Within one-shot HSE06 on r2SCAN+rVV10 orbitals and geometries, a freestanding (100)-oriented Hf<sub>0.5</sub>Zr<sub>0.5</sub>O<sub>2</sub> thin film 6 cation layers thick, cut from the ferroelectric orthorhombic Pca2_1 phase (polar axis c, Hf and Zr in alternating planes, 1×2 cell, bare, doped with 2 Ga for Hf and 1 O vacancy per 51 Å² cell, dopants in the outermost cation layer at the face with the lower vacuum level before doping) (remark: the same calculation in r2SCAN+rVV10 missed its lab check; the doped film is only metastable; the doped film is only metastable with the dopants in the middle) is found to have an E<sub>seg</sub>(Ga) vs. slab center, negative means segregation is favored of -1.242 eV per Ga.